At the GGA-PBEsol level, Cr1 Ir2 Ru1 [P4/mmm] shows a bulk modulus B_0 of 339 GPa.
According to HSE, Br3 Tl1 Yb1 [Pm-3m] (at the lattice parameters of CsYbBr3) has a bulk modulus B_0 of 20 GPa.